DFT results

Q: What does PBEsol give for InAl5AsSb5 [P3m1] (+3% biaxial strain in the (11-20) plane, other dimensions held) (remark: without LO-TO splitting)?
A: The highest optical phonon frequency at Γ is 328 cm⁻¹.

Task: estimate the HSE06 result for Cu2TlGaSe4 [I-42m].
Answer: computed E_gap 0.29 eV

Q: What does HSE06 give for Li2SOH2 [Pmn21] (remark: without LO-TO splitting)?
A: The highest optical phonon frequency at Γ is 3785 cm⁻¹.

Task: estimate the r2SCAN result for KNaSbH [P3m1].
Answer: E_f -0.38 eV per atom

Q: What does rev-vdW-DF2 give for Ba2NF [R-3m, No. 166] (under 8 GPa pressure)?
A: The computed lowest direct band-gap energy E_dir is 0.622 eV.

Task: estimate the r2SCAN result for B3N2As [C222].
Answer: E_f -0.21 eV per atom

Task: estimate the r2SCAN+SOC result for ZrScRh10 [C2/m] (-2.25% uniaxial strain along [100]).
Answer: cell volume per atom 14.5 Å³/atom

Q: What does HSE06 give for HgCdSn2Se4 [C2/m, No. 12] (remark: doubtful: the result may owe much to the strain of another method's geometry)?
A: The computed lowest direct band-gap energy E_dir is 0.876 eV.

Task: estimate the r2SCAN result for YLaPdCu [F-43m, No. 216].
Answer: cell volume per atom 22.9 Å³/atom

Q: What does HSE06 give for SrPt3In2 [P6/mmm, No. 191] (remark: without LO-TO splitting)?
A: The highest optical phonon frequency at Γ is 211 cm⁻¹.

Task: estimate the PET-MAD-S 1.6 (machine-learned potential) result for TaTiW4Mo2 [P-4m2, No. 115].
Answer: compression modulus 203 GPa

Q: What does r2SCAN give for Cu2HgPbS4 [I-42m, No. 121] (+1% (001) biaxial strain) (remark: without LO-TO splitting)?
A: The highest optical phonon frequency at Γ is 295 cm⁻¹.

In experiments on MnPt3 (Pm-3m), the saturation moment per atom is 1.03 μB (Cu3Au type, 77 K).
Q: What does r2SCAN give for L12 MnPt3 [Pm-3m, No. 221]?
A: The net magnetization is 1.16 Bohr magnetons per atom.

Q: What does MACE-MPA-0 (machine-learned potential) give for RbYRuH6 [F-43m, No. 216] (remark: without LO-TO splitting)?
A: The highest optical phonon frequency at Γ is 1754 cm⁻¹.

Task: estimate the PET-OMAD-S (machine-learned potential) result for TiAuZnGa [Pmmm, No. 47].
Answer: lowest Γ-point phonon frequency excluding acoustic modes (imaginary reported as negative) 77.92 cm⁻¹

Q: What does HSE06 give for MnAlF5 [Immm, No. 71] (+2.4% (100) biaxial strain)?
A: The lowest Γ-point phonon frequency excluding acoustic modes (imaginary reported as negative) is 91.90 cm⁻¹.